Computed values

[r2SCAN] LuSeO3F in P-1, -0.5% biaxial strain in the (001) plane: maximum first-shell O–neighbour separation r_max = 1.733 Å, perpendicular strain ε⊥ along the (001) normal = -0.114 %